When the gas-phase dissociation CoCp(C2Me2)(CO)⁻ (rearranged) → CoCp(C2Me2)⁻ + CO (C2Me2: 2-butyne) is calculated with ωB97M-V//ωB97X-D3(BJ) (remark: not checked against measurements; the double hybrid and the other functionals disagree), the dissociation energy at 0 K is 0.88 eV.
We ran ωB97M-V//ωB97X-D3(BJ) on the gas-phase dissociation Co(acac)(C4H6)⁺ → Co(C4H6) + acac⁺ (rearranged) (acac: acetylacetonato, ligand: butadiene) (remark: not checked against measurements; a ground state's spin is unsure) and found that its dissociation energy at 0 K is 6.23 eV.
We ran ωB97M-V//ωB97X-D3(BJ) on the gas-phase dissociation VCl3(OtBu)⁻ → VCl2(OtBu) + Cl⁻ (remark: not checked against measurements) and found that its dissociation energy at 0 K is 2.85 eV.
When the gas-phase dissociation Ni(allyl)(hfac)⁻ → Ni(hfac)⁻ + allyl (hfac: hexafluoroacetylacetonato) is calculated with ωB97M-V//ωB97X-D3(BJ) (remark: not checked against measurements; the double hybrid and the other functionals disagree; a ground state's spin is unsure), the dissociation energy at 0 K is 2.36 eV.
We ran ωB97M-V//ωB97X-D3(BJ) on the gas-phase dissociation Hf(NMe2)3(OiPr)⁺ → Hf(NMe2)2(OiPr) + NMe2⁺ (rearranged) (remark: not checked against measurements) and found that its dissociation energy at 0 K is 2.88 eV.
When the gas-phase dissociation AsMe2(NiPr2)⁺ → AsMe2⁺ + NiPr2 is calculated with ωB97M-V//ωB97X-D3(BJ) (remark: not checked against measurements; the ion is at best metastable), the dissociation energy at 0 K is 2.99 eV.
When the gas-phase dissociation La(NEtMe)2(OH)⁺ → La(NEtMe)(OH)⁺ + NEtMe is calculated with ωB97M-V//ωB97X-D3(BJ) (remark: not checked against measurements), the dissociation energy at 0 K is 1.60 eV.
When the gas-phase dissociation ScEt2(NH2)⁺ → ScEt(NH2)⁺ (rearranged) + C2H5 is calculated with ωB97M-V//ωB97X-D3(BJ) (remark: not checked against measurements), the dissociation energy at 0 K is 1.06 eV.
When the gas-phase dissociation Ti(MeCp)H3⁻ → Ti(MeCp)H2⁻ + H is calculated with ωB97M-V//ωB97X-D3(BJ) (remark: not checked against measurements; unsure, as CCSD(T) disagrees), the dissociation energy at 0 K is 2.56 eV.
We ran ωB97M-V//ωB97X-D3(BJ) on gas-phase cleavage of the parent ion BH2(NiPr2)⁺ into the fragment ion BH(NiPr2)⁺ and atomic H (remark: not checked against measurements) and found that its dissociation energy at 0 K is 1.62 eV.
We ran ωB97M-V//ωB97X-D3(BJ) on the gas-phase dissociation Ni(CO)2(NCMe)⁺ (rearranged) → Ni(CO)(NCMe) + CO⁺ (NCMe: acetonitrile) (remark: not checked against measurements; unsure, as CCSD(T) disagrees; the double hybrid and the other functionals disagree) and found that its dissociation energy at 0 K is 9.10 eV.
When the gas-phase dissociation Pd(OH)(hfac)⁻ → Pd(hfac)⁻ + OH (hfac: hexafluoroacetylacetonato) is calculated with ωB97M-V//ωB97X-D3(BJ) (remark: not checked against measurements), the dissociation energy at 0 K is 3.33 eV.
When the gas-phase dissociation In(NH2)(NHtBu)2⁺ → In(NHtBu)2 + NH2⁺ is calculated with ωB97M-V//ωB97X-D3(BJ) (remark: not checked against measurements), the dissociation energy at 0 K is 6.87 eV.
We ran ωB97M-V//ωB97X-D3(BJ) on the gas-phase dissociation NiCl2(tmeda)⁻ (rearranged) → NiCl(tmeda) + Cl⁻ (tmeda: tetramethylethylenediamine) (remark: not checked against measurements) and found that its dissociation energy at 0 K is 1.13 eV.
When the gas-phase dissociation MnCp(CO)(SMe2)⁺ → MnCp(SMe2)⁺ + CO is calculated with ωB97M-V//ωB97X-D3(BJ) (remark: not checked against measurements; a ground state's spin is unsure), the dissociation energy at 0 K is 0.35 eV.
We ran ωB97M-V//ωB97X-D3(BJ) on the gas-phase dissociation Mg(OH)(acac)⁻ → Mg(OH) + acac⁻ (acac: acetylacetonato) (remark: not checked against measurements) and found that its dissociation energy at 0 K is 2.74 eV.